| Crystal | Symmetry | Method | Permittivity at 633 nm (ε1) | Permittivity at 633 nm (ε2) |
|---|---|---|---|---|
| cubic AuGaAl | F-43m, #216 | DFT-r2SCAN | -4.5 | 6.3 |